Relaxed structures from a DFT study of Mg on Al's site in Al2SbAs (P-4m2)

They can include metastable forms and reference structures, such as a clean host or a free molecule. Learned potentials proposed many of the starting structures, and made any amorphous part.

A periodic cell (Al23As12MgSb12, charge -1), relaxed in r2SCAN+rVV10:
48
Lattice="-4.1789 -8.3578 -5.9181 4.1789 -8.3578 5.9181 -8.3578 4.1789 5.9181" pbc="T T T"
As -2.099 -10.414 -2.965
As -6.391 -6.269 -2.911
Al -2.081 -12.509 -1.622
Al -6.306 -8.34 -1.592
Al -2.045 -8.337 -1.584
Al -6.318 -4.193 -1.596
Al -2.048 -4.194 -1.589
Sb -8.368 -8.367 0.037
Sb -4.177 -8.352 -0.02
Sb 0.024 -8.361 0.033
Sb -8.381 -4.152 0.022
Sb -4.179 -4.177 -0.034
Sb 0.018 -4.172 0.033
Al -0.009 -10.486 1.558
Al -4.189 -10.447 1.577
Al -8.362 -6.252 1.601
Al -4.171 -6.256 1.57
Al 0.008 -6.266 1.603
Al -8.324 -2.078 1.631
Al -4.152 -2.095 1.58
Al 0.012 -2.047 1.56
Mg -0.001 -14.621 1.675
As -2.096 -10.462 2.943
As 2.063 -10.481 2.941
As -6.249 -6.257 2.939
As -6.265 -10.454 2.956
As -2.09 -6.267 2.955
As 2.079 -6.277 2.976
As -10.334 -2.087 3.018
As -6.221 -2.089 2.96
As -2.071 -2.075 2.951
Al -6.285 -12.56 4.309
Al -2.091 -8.371 4.304
Al 2.096 -8.396 4.299
Al -6.28 -8.344 4.302
Al -6.264 -4.178 4.318
Al -2.082 -4.168 4.309
Al -6.265 0 4.324
Sb -4.18 -8.371 5.907
Sb 0.003 -8.362 5.903
Sb -8.362 -8.348 5.858
Sb -4.17 -4.179 5.92
Sb 0.007 -4.19 5.911
Al -4.208 -6.282 7.504
Al -0.037 -6.282 7.517
Al -4.194 -2.1 7.537
As -2.119 -6.285 8.857
Sb -4.187 -4.182 11.783

A periodic cell (Al23As12MgSb12, atomic moments summing to 0.5 μB), relaxed in r2SCAN+rVV10:
48
Lattice="-4.1789 -8.3578 -5.9181 4.1789 -8.3578 5.9181 -8.3578 4.1789 5.9181" pbc="T T T"
As -6.402 -6.268 -2.909
Al -2.12 -12.524 -1.64
Al -6.309 -8.336 -1.584
Al -2.059 -8.335 -1.578
Al -6.32 -4.199 -1.583
Al -2.062 -4.193 -1.579
Sb -8.37 -8.363 0.038
Sb -4.181 -8.348 -0.021
Sb -4.184 -4.179 -0.028
Sb -8.38 -4.149 0.033
Al -0.015 -10.512 1.624
Al -4.18 -10.443 1.566
Al -8.357 -6.255 1.6
Al -4.168 -6.258 1.568
Al -0.004 -6.27 1.613
Al -8.313 -2.075 1.635
Al -4.154 -2.097 1.579
Al 0.006 -2.024 1.623
Mg -0.002 -14.623 1.734
As -6.259 -10.453 2.935
As 2.078 -10.488 2.947
As -6.248 -6.256 2.934
As -2.11 -10.468 2.96
As -2.095 -6.269 2.956
As 2.078 -6.279 2.954
As -10.445 -6.23 2.959
As -10.321 -2.083 3.022
As -6.218 -2.087 2.965
As -2.085 -2.072 2.965
Al -6.244 -12.548 4.283
Al -6.238 -8.353 4.276
Al -2.087 -8.367 4.308
Al 2.058 -8.386 4.281
Al -6.252 -4.181 4.31
Al -2.082 -4.172 4.31
Al -6.253 0.005 4.319
Sb -8.359 -8.342 5.803
Sb -4.173 -8.373 5.912
Sb -0.001 -8.362 5.911
Sb -8.333 -4.216 5.936
Sb -4.17 -4.179 5.917
Sb 0.001 -4.19 5.913
Sb -8.338 0.033 5.939
Al -4.202 -6.277 7.498
Al -0.041 -6.279 7.514
Al -4.19 -2.1 7.524
As -2.121 -6.283 8.854
Sb -4.183 -4.187 11.729

A periodic cell (Al47As24MgSb24, charge -1), relaxed in r2SCAN+rVV10:
96
Lattice="0 8.3578 11.8363 8.3578 -12.5367 0 8.3578 12.5367 0" pbc="T T T"
Sb 4.176 -4.173 0.007
Sb 8.356 -4.153 0.008
Sb 12.535 -4.175 0.007
Sb 4.172 0.008 0.002
Sb 8.354 0.016 0.009
Sb 12.539 0.006 0.001
Sb 4.17 4.17 0.001
Sb 12.54 4.17 0
Sb 8.355 8.34 0.001
Al 8.36 -6.278 1.554
Al 4.179 -2.08 1.597
Al 8.36 -2.073 1.6
Al 12.543 -2.081 1.596
Al 4.207 2.089 1.619
Al 8.36 2.095 1.606
Al 12.513 2.089 1.618
Al 4.175 6.261 1.591
Al 8.359 6.257 1.589
Al 12.544 6.262 1.589
Al 8.361 10.456 1.562
Mg 8.359 -10.446 1.686
As 6.276 -6.275 2.954
As 10.44 -6.275 2.954
As 6.269 -2.087 2.968
As 10.449 -2.088 2.966
As 2.207 2.091 3.022
As 6.292 2.088 2.966
As 10.425 2.088 2.966
As 14.509 2.09 3.021
As 6.269 6.27 2.958
As 10.448 6.269 2.957
As 6.275 10.458 2.959
As 10.444 10.458 2.96
Al 6.267 -4.189 4.319
Al 10.446 -4.189 4.319
Al 2.126 0.016 4.335
Al 6.269 0.002 4.335
Al 10.448 0 4.333
Al 14.59 0.015 4.334
Al 2.121 4.168 4.328
Al 6.269 4.179 4.322
Al 10.443 4.179 4.322
Al 14.592 4.168 4.327
Al 6.266 8.367 4.315
Al 10.446 8.366 4.315
Sb 8.355 -8.36 5.897
Sb 8.355 -4.178 5.918
Sb 8.358 -0.003 5.93
Sb 4.193 4.197 5.934
Sb 8.354 4.187 5.923
Sb 12.518 4.196 5.932
Sb 4.179 8.36 5.92
Sb 8.355 8.366 5.917
Sb 12.531 8.359 5.919
Sb 8.356 12.545 5.902
Sb 4.191 -0.015 5.951
Sb 12.522 -0.015 5.95
Al 8.359 -6.28 7.501
Al 8.36 -2.095 7.526
Al 4.179 2.099 7.508
Al 8.361 2.095 7.517
Al 12.541 2.098 7.508
Al 4.197 6.273 7.52
Al 8.36 6.278 7.515
Al 12.521 6.272 7.518
Al 4.163 10.437 7.532
Al 12.556 10.437 7.532
Al 8.359 10.461 7.505
Al 8.36 14.63 7.501
As 6.274 -2.099 8.896
As 10.443 -2.102 8.897
As 6.259 2.104 8.87
As 10.459 2.104 8.87
As 2.099 6.257 8.861
As 6.278 6.28 8.889
As 10.438 6.28 8.89
As 14.615 6.255 8.861
As 6.27 10.448 8.878
As 10.446 10.447 8.877
As 6.272 14.626 8.875
As 10.445 14.627 8.876
Al 6.284 0.016 10.238
Al 10.429 0.015 10.238
Al 2.09 4.178 10.24
Al 6.269 4.184 10.245
Al 10.445 4.183 10.245
Al 14.623 4.177 10.239
Al 2.066 8.33 10.247
Al 14.645 8.329 10.244
Al 6.258 12.539 10.242
Al 10.454 12.538 10.242
Al 6.266 8.365 10.252
Al 10.446 8.365 10.252
Sb 8.356 0.015 11.802
Sb 16.711 8.34 11.811
Sb 8.355 12.529 11.832

A periodic cell (Al47As24MgSb24, atomic moments summing to 0.5 μB), relaxed in r2SCAN+rVV10:
96
Lattice="0 8.3578 11.8363 8.3578 -12.5367 0 8.3578 12.5367 0" pbc="T T T"
Sb 4.172 -4.173 0.01
Sb 8.352 -4.194 0.012
Sb 12.53 -4.173 0.01
Sb 4.174 0.009 0.004
Sb 8.353 0.003 0.013
Sb 12.531 0.006 0
Sb 4.172 4.17 0.002
Sb 12.531 4.17 0
Sb 8.351 8.384 0.003
Al 8.356 -6.316 1.599
Al 4.177 -2.079 1.597
Al 8.356 -2.095 1.618
Al 12.537 -2.08 1.597
Al 4.212 2.091 1.619
Al 8.358 2.096 1.616
Al 12.503 2.089 1.615
Al 4.174 6.262 1.591
Al 8.355 6.278 1.603
Al 12.537 6.263 1.589
Al 8.356 10.493 1.608
Mg 8.357 -10.445 1.735
As 6.264 -6.285 2.961
As 10.444 -6.283 2.961
As 6.261 -2.091 2.971
As 10.448 -2.093 2.969
As 2.211 2.094 3.022
As 6.29 2.089 2.969
As 10.423 2.088 2.968
As 14.499 2.091 3.021
As 6.264 6.274 2.959
As 10.444 6.272 2.957
As 6.264 10.468 2.967
As 10.445 10.468 2.967
Al 6.261 -4.192 4.324
Al 10.444 -4.191 4.324
Al 2.122 0.022 4.346
Al 6.265 0.001 4.336
Al 10.443 0 4.333
Al 14.585 0.021 4.346
Al 2.124 4.166 4.343
Al 6.27 4.18 4.324
Al 10.437 4.179 4.323
Al 14.585 4.164 4.341
Al 6.266 8.367 4.319
Al 10.437 8.366 4.318
Sb 8.353 -8.364 5.901
Sb 8.351 -4.182 5.918
Sb 8.354 -0.001 5.929
Sb 12.516 -0.014 5.95
Sb 4.197 4.198 5.94
Sb 8.352 4.189 5.925
Sb 12.508 4.191 5.937
Sb 4.179 8.358 5.917
Sb 8.351 8.365 5.921
Sb 12.522 8.358 5.915
Sb 8.352 12.551 5.908
Sb 4.188 -0.009 5.951
Al 8.356 -6.28 7.508
Al 8.356 -2.095 7.523
Al 4.176 2.097 7.517
Al 8.357 2.093 7.522
Al 12.537 2.095 7.516
Al 4.2 6.276 7.525
Al 8.357 6.274 7.525
Al 12.513 6.273 7.52
Al 4.173 10.436 7.527
Al 12.539 10.436 7.525
Al 8.356 10.462 7.512
Al 8.356 14.634 7.517
As 6.263 -2.099 8.879
As 10.447 -2.101 8.881
As 6.257 2.104 8.874
As 10.453 2.103 8.873
As 2.098 6.259 8.861
As 6.276 6.277 8.896
As 10.434 6.275 8.895
As 14.61 6.255 8.859
As 6.269 10.448 8.882
As 10.44 10.448 8.881
As 6.267 14.632 8.881
As 10.442 14.633 8.882
Al 6.256 0.004 10.225
Al 10.451 0.004 10.225
Al 2.09 4.186 10.244
Al 14.615 4.184 10.244
Al 2.088 8.341 10.234
Al 14.617 8.339 10.228
Al 6.257 12.541 10.241
Al 10.448 12.541 10.241
Al 6.263 4.179 10.251
Al 10.443 4.177 10.251
Al 6.267 8.364 10.254
Al 10.441 8.362 10.252
Sb 8.349 -4.178 11.777
Sb 8.353 -0.002 11.767
Sb 8.351 12.543 11.832

A periodic cell (Al23As12MgSb12, charge -1), relaxed in HSE06:
48
Lattice="-4.1789 -8.3578 -5.9181 4.1789 -8.3578 5.9181 -8.3578 4.1789 5.9181" pbc="T T T"
As -2.095 -10.418 -2.963
As -6.392 -6.269 -2.909
Al -2.078 -12.511 -1.614
Al -6.305 -8.339 -1.588
Al -2.047 -8.336 -1.584
Al -6.317 -4.194 -1.591
Al -2.05 -4.194 -1.585
Sb -8.367 -8.368 0.034
Sb -4.176 -8.352 -0.022
Sb -8.381 -4.154 0.021
Sb -4.18 -4.177 -0.03
Sb 0.018 -4.173 0.031
Al -0.007 -10.481 1.559
Al -4.189 -10.446 1.571
Al -8.36 -6.253 1.596
Al -4.173 -6.258 1.567
Al 0.008 -6.268 1.596
Al -8.329 -2.079 1.626
Al -4.155 -2.092 1.575
Al 0.013 -2.053 1.563
Mg -0.003 -14.623 1.664
As -2.099 -10.462 2.944
As 2.069 -10.479 2.943
As -6.249 -6.255 2.942
As -6.265 -10.452 2.955
As -2.09 -6.268 2.953
As 2.08 -6.276 2.973
As -10.335 -2.085 3.02
As -6.223 -2.089 2.96
As -2.075 -2.077 2.953
Al -6.286 -12.558 4.314
Al -2.094 -8.37 4.308
Al 2.097 -8.393 4.304
Al -6.28 -8.344 4.307
Al -6.26 -4.177 4.323
Al -2.082 -4.17 4.313
Al -6.264 -0.001 4.329
Sb -4.181 -8.37 5.907
Sb 0.002 -8.361 5.9
Sb -8.361 -8.335 5.858
Sb -8.335 -4.184 5.946
Sb -4.169 -4.18 5.92
Sb 0.006 -4.188 5.909
Al -4.203 -6.282 7.501
Al -0.035 -6.28 7.514
Al -4.193 -2.1 7.53
As -2.116 -6.285 8.861
Sb -4.188 -4.198 11.781

A periodic cell (Al23As12MgSb12, net moment 1 μB), relaxed in HSE06:
48
Lattice="-4.1789 -8.3578 -5.9181 4.1789 -8.3578 5.9181 -8.3578 4.1789 5.9181" pbc="T T T"
As -6.408 -6.267 -2.897
Al -2.123 -12.527 -1.639
Al -6.312 -8.335 -1.573
Al -2.058 -8.332 -1.569
Al -6.321 -4.195 -1.575
Al -2.065 -4.187 -1.57
Sb -8.375 -8.361 0.04
Sb -4.181 -8.345 -0.018
Sb -8.385 -4.151 0.035
Sb -4.186 -4.173 -0.021
Al -0.011 -10.512 1.623
Al -4.176 -10.444 1.558
Al -8.358 -6.254 1.595
Al -4.173 -6.257 1.568
Al -0.006 -6.266 1.605
Al -8.317 -2.073 1.628
Al -4.162 -2.09 1.58
Al 0.007 -2.02 1.634
Mg -0.001 -14.622 1.76
As -6.256 -10.451 2.928
As 2.083 -10.485 2.95
As -6.252 -6.256 2.938
As 2.078 -6.277 2.948
As -2.108 -10.468 2.959
As -2.095 -6.268 2.954
As -10.44 -6.227 2.966
As -10.313 -2.08 3.036
As -6.226 -2.083 2.968
As -2.09 -2.066 2.967
Al -6.24 -12.541 4.281
Al -6.231 -8.355 4.273
Al -2.089 -8.366 4.309
Al 2.053 -8.379 4.28
Al -6.248 -4.179 4.311
Al -2.082 -4.171 4.31
Al -6.251 0.01 4.322
Sb -8.356 -8.352 5.796
Sb -4.174 -8.368 5.913
Sb -0.003 -8.359 5.909
Sb -8.329 -4.217 5.934
Sb -4.169 -4.179 5.914
Sb 0 -4.19 5.91
Sb -8.337 0.045 5.938
Al -4.197 -6.274 7.493
Al -0.039 -6.277 7.512
Al -4.189 -2.101 7.515
As -2.119 -6.278 8.858
Sb -4.184 -4.183 11.724

A periodic cell (Al23As12MgSb12, charge -1), relaxed in DD-RSH-CAM:
48
Lattice="-4.1789 -8.3578 -5.9181 4.1789 -8.3578 5.9181 -8.3578 4.1789 5.9181" pbc="T T T"
As -2.099 -10.413 -2.964
As -6.392 -6.269 -2.91
Al -2.08 -12.509 -1.614
Al -6.306 -8.34 -1.583
Al -2.044 -8.337 -1.576
Al -6.318 -4.194 -1.588
Al -2.047 -4.195 -1.581
Sb -8.37 -8.367 0.037
Sb -4.176 -8.352 -0.022
Sb -8.381 -4.152 0.023
Sb -4.178 -4.176 -0.036
Sb 0.019 -4.171 0.032
Al -0.009 -10.487 1.55
Al -4.188 -10.447 1.569
Al -8.362 -6.252 1.594
Al -4.17 -6.256 1.561
Al 0.007 -6.265 1.595
Al -8.325 -2.078 1.624
Al -4.152 -2.095 1.572
Al 0.012 -2.047 1.553
Mg -0.002 -14.62 1.666
As -2.096 -10.462 2.945
As 2.063 -10.481 2.943
As -6.248 -6.256 2.939
As -6.264 -10.455 2.956
As -2.091 -6.267 2.955
As 2.078 -6.277 2.977
As -10.335 -2.087 3.018
As -6.22 -2.09 2.96
As -2.071 -2.075 2.953
Al -6.284 -12.56 4.317
Al -2.092 -8.37 4.313
Al 2.097 -8.396 4.307
Al -6.28 -8.344 4.308
Al -6.262 -4.178 4.326
Al -2.082 -4.168 4.317
Al -6.265 0 4.331
Sb -4.182 -8.371 5.907
Sb 0.003 -8.362 5.901
Sb -8.362 -8.348 5.857
Sb -4.171 -4.18 5.921
Sb 0.007 -4.189 5.91
Sb -8.333 -4.182 5.951
Al -4.208 -6.282 7.498
Al -0.036 -6.281 7.508
Al -4.194 -2.1 7.53
As -2.117 -6.285 8.857
Sb -4.186 -4.183 11.783

A periodic cell (Al23As12MgSb12, net moment 1 μB), relaxed in DD-RSH-CAM:
48
Lattice="-4.1789 -8.3578 -5.9181 4.1789 -8.3578 5.9181 -8.3578 4.1789 5.9181" pbc="T T T"
As -6.407 -6.266 -2.899
Al -2.122 -12.527 -1.64
Al -6.312 -8.335 -1.575
Al -2.058 -8.332 -1.57
Al -6.321 -4.195 -1.576
Al -2.065 -4.187 -1.571
Sb -8.374 -8.362 0.04
Sb -4.181 -8.345 -0.019
Sb -8.385 -4.15 0.035
Sb -4.186 -4.173 -0.022
Al -0.011 -10.514 1.623
Al -4.176 -10.444 1.559
Al -8.358 -6.254 1.597
Al -4.173 -6.256 1.569
Al -0.006 -6.266 1.606
Al -8.317 -2.073 1.628
Al -4.161 -2.09 1.58
Al 0.007 -2.018 1.634
Mg -0.001 -14.622 1.759
As -6.256 -10.451 2.928
As 2.082 -10.485 2.95
As -6.252 -6.256 2.938
As 2.078 -6.278 2.949
As -2.108 -10.468 2.959
As -2.095 -6.268 2.954
As -10.441 -6.227 2.967
As -10.314 -2.08 3.034
As -6.225 -2.083 2.968
As -2.089 -2.066 2.967
Al -6.241 -12.54 4.281
Al -6.232 -8.355 4.273
Al -2.089 -8.366 4.308
Al 2.054 -8.379 4.281
Al -6.248 -4.179 4.311
Al -2.082 -4.171 4.309
Al -6.251 0.01 4.321
Sb -8.356 -8.354 5.798
Sb -4.174 -8.368 5.913
Sb -0.002 -8.359 5.909
Sb -8.329 -4.218 5.934
Sb -4.169 -4.179 5.914
Sb 0.001 -4.19 5.91
Sb -8.337 0.045 5.938
Al -4.198 -6.274 7.494
Al -0.04 -6.277 7.512
Al -4.189 -2.101 7.517
As -2.12 -6.278 8.857
Sb -4.183 -4.18 11.727
